Relaxed structures from a DFT study of the reaction Mg-O-H* + Ti(OMe)4 → Mg-O-Ti(OMe)3* + MeOH (next cycle's ligand exchange; following O-H* + MgCp2 → O-Mg(C5H5)* + CpH and then O-Mg(C5H5)* + H2O → O-Mg(OH)* + CpH; the grafted Mg is bonded to two O and one OH of the surface) on α-cristobalite SiO2(101) with 4.9 single silanols per nm²

They can include metastable forms, forms that only their symmetry keeps from distorting, and reference structures, such as a clean host or a free molecule. Many lattices were held, and may come from another functional. Learned potentials proposed many of the starting structures, and made any amorphous part.

A slab (3 C, 24 H, 1 Mg, 68 O, 32 Si and 1 Ti atoms), relaxed in r2SCAN+rVV10 with the first 40 atoms held:
129
Lattice="12.8567 0 0 -2.0524 12.6918 0 0 0 27.5" pbc="T T F"
H 7.08 2.814 6
H 3.353 5.987 6
H -0.375 9.16 6
H 8.755 12.333 6
H 1.73 0.184 6.474
H 10.859 3.357 6.474
H 7.132 6.53 6.474
H 3.405 9.703 6.474
O 5.86 1.102 7.332
O 2.133 4.275 7.332
O 11.262 7.448 7.332
O 7.535 10.621 7.332
Si 6.589 2.542 7.355
Si 2.862 5.715 7.355
Si -0.866 8.888 7.355
Si 8.264 12.061 7.355
Si 2.254 0.295 7.843
O 9.267 0.518 7.773
Si 11.383 3.467 7.843
O 5.539 3.691 7.773
Si 7.656 6.64 7.843
O 1.812 6.864 7.773
Si 3.929 9.813 7.843
O 10.941 10.037 7.773
O 0 2.816 7.898
O 9.129 5.989 7.898
O 5.402 9.162 7.898
O 1.675 12.335 7.898
Si 5.232 0.017 8.345
O 2.383 1.84 8.29
Si 1.505 3.19 8.345
O 11.512 5.013 8.29
Si 10.634 6.363 8.345
O 7.785 8.186 8.29
Si 6.907 9.536 8.345
O 4.058 11.358 8.29
O 7.806 2.577 8.414
O 4.078 5.75 8.414
O 0.351 8.923 8.414
O 9.481 12.096 8.414
Si 9.11 1.722 8.85
O 10.408 2.679 8.866
Si 5.378 4.894 8.855
O 6.681 5.849 8.864
Si 1.65 8.062 8.853
O 2.954 9.019 8.864
Si 10.778 11.236 8.854
O -0.776 12.193 8.864
O 5.233 0.64 9.847
O 1.512 3.843 9.814
O 10.654 7.012 9.82
O 6.946 10.178 9.822
O 1.461 7.447 10.333
O 10.547 10.658 10.343
O 8.944 1.148 10.355
O 5.196 4.336 10.361
O 0.065 2.179 11.244
O 9.168 5.37 11.226
O 5.432 8.534 11.211
Si 6.252 9.927 11.245
O 1.651 11.717 11.239
Si 4.511 0.416 11.281
Si 0.836 3.607 11.253
Si 9.967 6.78 11.254
O -0.197 4.81 11.572
O 8.949 7.993 11.576
O 5.243 11.156 11.555
O 3.576 1.675 11.654
Si 9.413 1.392 11.887
Si 5.652 4.567 11.9
Si 1.91 7.713 11.869
Si 11.049 10.856 11.874
O -0.36 10.201 12.079
O 10.869 0.786 12.201
O 7.121 3.954 12.168
O 3.384 7.104 12.153
O 2.03 9.28 12.176
O -1.681 12.426 12.236
O 9.498 2.957 12.256
O 5.778 6.139 12.265
O 5.685 0.376 12.439
Si 12.438 1.13 12.393
O 1.998 3.661 12.368
Si 8.669 4.337 12.379
O 11.114 6.791 12.395
Si 4.924 7.504 12.366
O 7.38 9.952 12.405
Si 1.173 10.65 12.406
Si -0.412 5.929 12.728
Si 8.719 9.096 12.741
Si 5.027 12.291 12.667
O 8.32 0.606 12.808
Si 3.314 2.815 12.793
O 0.857 6.926 12.82
O 9.973 10.107 12.837
O 4.595 3.807 12.853
O 8.926 5.028 13.836
O 5.174 8.234 13.813
O 1.43 11.251 13.833
O -0.132 1.796 13.852
H 0.799 1.794 14.139
O -0.762 5.197 14.144
O 8.366 8.35 14.148
O 4.726 11.532 14.127
O 2.916 2.193 14.221
H 9.843 4.99 14.15
H 6.079 8.143 14.151
H 5.098 10.642 14.234
H -0.337 4.35 14.323
H 8.73 7.466 14.284
H 3.595 1.757 14.811
Mg 2.845 11.917 14.832
H -0.397 12.527 15.635
O 4.628 0.944 15.741
H 0.865 1.153 16.546
H 1.898 9.366 16.519
C 1.335 0.167 16.631
O 2.736 11.245 16.718
H -1.462 12.151 17.011
Ti 4.211 0.297 17.305
C 2.408 9.976 17.27
O 2.422 0.231 17.534
H 3.321 9.464 17.59
H 1.747 10.085 18.136
H 6.611 2.29 18.235
O 5.092 0.969 18.732
C 6.165 1.793 19.105
H 6.939 1.198 19.601
H 5.816 2.559 19.805

A slab (3 C, 24 H, 1 Mg, 68 O, 32 Si and 1 Ti atoms), relaxed in r2SCAN+rVV10 with the first 40 atoms held:
129
Lattice="12.8567 0 0 -2.0524 12.6918 0 0 0 27.5" pbc="T T F"
H 7.08 2.814 6
H 3.353 5.987 6
H -0.375 9.16 6
H 8.755 12.333 6
H 1.73 0.184 6.474
H 10.859 3.357 6.474
H 7.132 6.53 6.474
H 3.405 9.703 6.474
O 5.86 1.102 7.332
O 2.133 4.275 7.332
O 11.262 7.448 7.332
O 7.535 10.621 7.332
Si 6.589 2.542 7.355
Si 2.862 5.715 7.355
Si -0.866 8.888 7.355
Si 8.264 12.061 7.355
Si 2.254 0.295 7.843
O 9.267 0.518 7.773
Si 11.383 3.467 7.843
O 5.539 3.691 7.773
Si 7.656 6.64 7.843
O 1.812 6.864 7.773
Si 3.929 9.813 7.843
O 10.941 10.037 7.773
O 0 2.816 7.898
O 9.129 5.989 7.898
O 5.402 9.162 7.898
O 1.675 12.335 7.898
Si 5.232 0.017 8.345
O 2.383 1.84 8.29
Si 1.505 3.19 8.345
O 11.512 5.013 8.29
Si 10.634 6.363 8.345
O 7.785 8.186 8.29
Si 6.907 9.536 8.345
O 4.058 11.358 8.29
O 7.806 2.577 8.414
O 4.078 5.75 8.414
O 0.351 8.923 8.414
O 9.481 12.096 8.414
Si 9.104 1.721 8.845
Si 5.382 4.895 8.843
O 10.41 2.672 8.867
O 6.681 5.853 8.865
Si 1.649 8.064 8.86
O 2.955 9.016 8.863
Si 10.778 11.236 8.857
O -0.777 12.195 8.866
O 5.289 0.65 9.827
O 10.669 7.024 9.813
O 6.886 10.18 9.831
O 1.538 3.768 9.861
O 8.88 1.155 10.341
O 5.217 4.291 10.33
O 1.451 7.478 10.351
O 10.551 10.67 10.351
O 1.721 11.636 11.149
Si 4.532 0.355 11.212
O 9.225 5.326 11.178
Si 9.997 6.752 11.247
O 0.04 2.139 11.298
Si 0.882 3.523 11.315
O 5.44 8.552 11.295
Si 6.25 9.949 11.297
O 3.546 1.599 11.533
O 8.958 7.934 11.598
O -0.101 4.757 11.652
O 5.257 11.172 11.684
Si 5.705 4.549 11.85
Si 9.384 1.37 11.861
Si 1.93 7.71 11.889
Si 11.069 10.822 11.883
O -0.322 10.202 12.045
O 10.823 0.68 12.074
O 7.17 3.93 12.136
O 3.395 7.058 12.111
O 9.557 2.93 12.243
O 5.805 6.113 12.194
Si 8.722 4.311 12.342
O 2.049 9.265 12.255
O -1.705 12.385 12.313
O 5.644 0.396 12.423
Si 12.362 1.061 12.385
O 11.156 6.749 12.372
Si 4.928 7.463 12.391
O 7.441 9.953 12.391
Si 1.208 10.655 12.393
O 2.03 3.474 12.474
Si 3.431 2.702 12.707
Si 8.74 9.058 12.749
O 8.293 0.667 12.834
O 4.64 3.764 12.787
Si -0.372 5.911 12.758
O 0.886 6.913 12.846
O 10.026 10.031 12.84
Si 5.007 12.32 12.787
O 8.971 5.03 13.786
O 1.42 11.404 13.755
O 12.525 1.754 13.857
O 5.105 8.032 13.894
O 3.489 1.822 14.099
H 9.889 5.016 14.103
O -0.76 5.21 14.182
H 6.006 8.184 14.208
O 8.385 8.335 14.164
H 8.696 7.429 14.285
O 4.593 11.798 14.258
H -0.349 4.36 14.379
Mg 2.639 12.651 14.438
H 0.131 1.233 14.519
H 3.855 2.212 14.91
H 5.127 11.955 15.147
H 6.909 3.503 15.314
H 8.559 2.859 15.457
C 7.736 3.324 16.016
O 5.109 0.905 16.053
H 7.203 11.083 16.332
H 8.081 4.292 16.393
O 5.566 12.327 16.456
H 9.633 0.118 16.57
C 6.891 12.002 16.84
O 7.341 2.509 17.09
Ti 6.433 0.942 17.177
H 6.949 11.837 17.92
O 5.968 0.584 18.886
H 3.976 0.042 19.075
C 4.881 0.183 19.677
H 3.061 11.931 20.183
H 4.676 0.942 20.441

A slab (3 C, 24 H, 1 Mg, 68 O, 32 Si and 1 Ti atoms), relaxed in r2SCAN+rVV10 with the first 40 atoms held:
129
Lattice="12.8567 0 0 -2.0524 12.6918 0 0 0 27.5" pbc="T T F"
H 7.08 2.814 6
H 3.353 5.987 6
H -0.375 9.16 6
H 8.755 12.333 6
H 1.73 0.184 6.474
H 10.859 3.357 6.474
H 7.132 6.53 6.474
H 3.405 9.703 6.474
O 5.86 1.102 7.332
O 2.133 4.275 7.332
O 11.262 7.448 7.332
O 7.535 10.621 7.332
Si 6.589 2.542 7.355
Si 2.862 5.715 7.355
Si -0.866 8.888 7.355
Si 8.264 12.061 7.355
Si 2.254 0.294 7.843
O 9.266 0.518 7.774
Si 11.383 3.467 7.843
O 5.539 3.691 7.774
Si 7.656 6.64 7.843
O 1.812 6.864 7.774
Si 3.929 9.813 7.843
O 10.942 10.037 7.774
O 0 2.816 7.898
O 9.129 5.989 7.898
O 5.402 9.162 7.898
O 1.675 12.335 7.898
Si 5.232 0.017 8.345
O 2.383 1.84 8.29
Si 1.505 3.19 8.345
O 11.512 5.013 8.29
Si 10.634 6.363 8.345
O 7.785 8.186 8.29
Si 6.907 9.536 8.345
O 4.058 11.358 8.29
O 7.806 2.577 8.414
O 4.078 5.75 8.414
O 0.351 8.923 8.414
O 9.48 12.096 8.414
Si 9.109 1.721 8.851
O 10.408 2.678 8.867
Si 5.379 4.895 8.855
O 6.681 5.85 8.865
Si 1.65 8.063 8.853
O 2.954 9.02 8.864
Si 10.779 11.236 8.855
O -0.777 12.194 8.865
O 5.216 0.641 9.843
O 1.514 3.842 9.816
O 10.649 7.009 9.823
O 6.954 10.183 9.819
O 1.462 7.452 10.335
O 10.564 10.654 10.345
O 8.936 1.148 10.357
O 5.203 4.342 10.363
O 0.046 2.196 11.247
O 9.164 5.376 11.246
O 5.423 8.552 11.203
Si 6.247 9.942 11.236
Si 4.509 0.437 11.286
Si 0.829 3.617 11.254
Si 9.963 6.787 11.26
O 1.638 11.744 11.29
O 5.242 11.176 11.53
O 3.578 1.704 11.647
O -0.197 4.829 11.565
O 8.948 8.003 11.581
Si 9.403 1.388 11.89
Si 5.651 4.585 11.903
Si 1.909 7.726 11.87
Si 11.053 10.867 11.879
O -0.36 10.217 12.121
O 10.862 0.785 12.199
O 7.114 3.967 12.192
O 3.382 7.117 12.159
O 2.029 9.293 12.174
O -1.682 12.441 12.223
O 9.486 2.953 12.259
O 5.781 6.16 12.26
O 5.7 0.413 12.416
Si 12.429 1.137 12.39
O 1.981 3.665 12.38
Si 8.667 4.338 12.394
O 11.112 6.804 12.4
Si 4.922 7.522 12.361
O 7.37 9.962 12.401
Si 1.177 10.659 12.445
Si -0.412 5.942 12.726
Si 8.712 9.113 12.739
Si 5.017 12.296 12.659
O 8.321 0.6 12.82
Si 3.312 2.836 12.792
O 0.855 6.941 12.822
O 9.964 10.125 12.834
O 4.581 3.843 12.853
O 5.177 8.26 13.806
O -0.148 1.795 13.854
O 8.934 5.007 13.858
O 1.45 11.219 13.888
O -0.759 5.204 14.14
H 6.086 8.179 14.134
O 4.704 11.504 14.094
H 0.775 1.768 14.157
O 2.948 2.206 14.228
H 9.859 4.99 14.151
O 8.353 8.376 14.15
H 5.038 10.594 14.154
H -0.327 4.359 14.315
H 8.749 7.511 14.313
H 3.685 1.807 14.768
Mg 2.838 11.911 14.895
H 7.888 2 15.41
O 4.912 1.082 15.53
H 9.056 0.987 16.293
C 8.285 1.758 16.404
H 8.746 2.656 16.827
O 3.344 11.582 16.805
H 3.714 9.564 17.038
Ti 5.54 0.797 17.12
O 7.267 1.3 17.266
C 3.825 10.502 17.591
H 2.728 2.218 17.737
H 4.883 10.643 17.835
O 4.492 1.401 18.462
H 3.254 10.423 18.522
C 3.213 1.945 18.681
H 2.581 1.217 19.202
H 3.297 2.841 19.305

A slab (3 C, 24 H, 1 Mg, 68 O, 32 Si and 1 Ti atoms), relaxed in r2SCAN+rVV10 with the first 40 atoms held:
129
Lattice="12.8567 0 0 -2.0524 12.6918 0 0 0 27.5" pbc="T T F"
H 7.08 2.814 6
H 3.353 5.987 6
H -0.375 9.16 6
H 8.755 12.333 6
H 1.73 0.184 6.474
H 10.859 3.357 6.474
H 7.132 6.53 6.474
H 3.405 9.703 6.474
O 5.86 1.102 7.332
O 2.133 4.275 7.332
O 11.262 7.448 7.332
O 7.535 10.621 7.332
Si 6.589 2.542 7.355
Si 2.862 5.715 7.355
Si -0.866 8.888 7.355
Si 8.264 12.061 7.355
Si 2.254 0.294 7.843
O 9.266 0.518 7.774
Si 11.383 3.467 7.843
O 5.539 3.691 7.774
Si 7.656 6.64 7.843
O 1.812 6.864 7.774
Si 3.929 9.813 7.843
O 10.942 10.037 7.774
O 0 2.816 7.898
O 9.129 5.989 7.898
O 5.402 9.162 7.898
O 1.675 12.335 7.898
Si 5.232 0.017 8.345
O 2.383 1.84 8.29
Si 1.505 3.19 8.345
O 11.512 5.013 8.29
Si 10.634 6.363 8.345
O 7.785 8.186 8.29
Si 6.907 9.536 8.345
O 4.058 11.358 8.29
O 7.806 2.577 8.414
O 4.078 5.75 8.414
O 0.351 8.923 8.414
O 9.48 12.096 8.414
Si 9.11 1.723 8.845
O 10.409 2.68 8.867
Si 5.379 4.893 8.85
O 6.68 5.851 8.865
Si 1.649 8.062 8.854
O 2.954 9.018 8.865
Si 10.779 11.236 8.855
O -0.777 12.194 8.865
O 5.226 0.648 9.837
O 1.531 3.829 9.824
O 10.664 7.02 9.817
O 6.911 10.172 9.832
O 8.945 1.15 10.349
O 5.209 4.301 10.343
O 1.453 7.447 10.333
O 10.557 10.661 10.347
O 9.17 5.388 11.219
Si 4.52 0.411 11.273
O 0.079 2.17 11.252
Si 0.862 3.591 11.267
Si 9.981 6.791 11.252
O 5.435 8.561 11.295
Si 6.254 9.952 11.286
O 1.672 11.703 11.251
O 3.565 1.658 11.647
O -0.169 4.796 11.585
O 8.973 8.005 11.586
O 5.266 11.192 11.623
Si 9.436 1.414 11.868
Si 5.68 4.549 11.873
Si 1.927 7.695 11.865
Si 11.072 10.853 11.875
O 3.391 7.059 12.122
O -0.338 10.194 12.077
O 10.879 0.773 12.178
O 9.557 2.981 12.221
O 7.149 3.933 12.154
O 5.805 6.122 12.203
O 2.052 9.261 12.184
O -1.657 12.423 12.242
O 5.695 0.398 12.411
Si 12.445 1.116 12.387
O 2.007 3.62 12.405
Si 8.692 4.339 12.361
O 11.131 6.781 12.39
Si 4.925 7.467 12.388
O 7.419 9.975 12.407
Si 1.197 10.63 12.41
Si -0.395 5.923 12.729
Si 5.049 12.355 12.709
O 8.339 0.687 12.82
Si 3.351 2.797 12.792
O 4.625 3.796 12.834
O 0.872 6.918 12.826
Si 8.743 9.11 12.751
O 10.004 10.113 12.85
O 8.945 5.006 13.831
O 1.444 11.223 13.848
O -0.162 1.774 13.86
O 5.106 8.061 13.89
H 9.873 5.012 14.115
O -0.755 5.191 14.146
H 0.751 1.73 14.183
O 3.039 2.171 14.246
H 6.018 8.211 14.174
O 8.407 8.37 14.164
O 4.812 11.717 14.213
H -0.342 4.334 14.307
H 8.721 7.463 14.268
H 3.78 1.834 14.802
Mg 2.837 11.896 14.844
H 5.363 12.142 14.931
H 9.135 1.742 15.431
O 5.05 1.025 15.654
H 9.851 0.216 15.996
C 9.104 0.984 16.22
O 7.82 0.39 16.277
H 4.871 9.929 16.533
O 3.443 11.421 16.732
Ti 6.096 0.539 16.932
H 9.353 1.452 17.177
C 4.068 10.236 17.212
H 3.326 9.435 17.263
H 4.485 10.391 18.212
O 5.878 1.357 18.516
H 4.426 2.824 18.677
C 5.127 2.254 19.296
H 5.799 2.954 19.802
H 4.563 1.701 20.053
